DFT results

At the PBEsol on r2SCAN geometries level, Ta solute in hexagonal vanadium nitride in P-6m2 (element-rich limits at μ_i = μ_i(pure element) or where a vacancy formation energy reaches zero, other compounds neglected) (remark: the same calculation in r2SCAN missed its lab check) shows an equilibrium activation energy of diffusion by V vacancies, from its most stable site (V-rich) of 7.40 eV and an equilibrium activation energy of diffusion by V vacancies, from its most stable site (N-rich) of 4.64 eV.